r2SCAN+D3(BJ) gives W3MoS5Se3 (P3m1) (-0.8% uniaxial strain along [11-20]) a computed bandgap of 0.77 eV.

HSE06 hybrid DFT predicts that PtAu (R-3m, #166) (cell parameters taken from PtPd) has a computed bandgap of 0.00 eV. In experiments on unstrained Au0.5Pt0.5 (alloy), the band gap is 0 eV (metallic, no gap).

HSE06 hybrid DFT gives Sc3GeSe2 (Immm) (-3% uniaxial strain along [100]) a computed bandgap of 0.00 eV.

r2SCAN meta-GGA gives RbLiGeF6 (P312, #149) a computed bandgap of 7.28 eV.

HSE06 hybrid DFT gives ZnCdSn3O8 (Cm, #8) a computed bandgap of 2.99 eV.

HSE06 hybrid DFT predicts that RbKAuSb (Ama2, #40) has a computed bandgap of 1.61 eV.

HSE06+D3 gives InSe (R-3m) a computed bandgap of 1.16 eV. In the lab, InSe (phase not stated) shows a band gap of 1.2 eV.

HSE12 predicts that In4Al3Sb6As (R3m, #160) has a computed bandgap of 0.40 eV.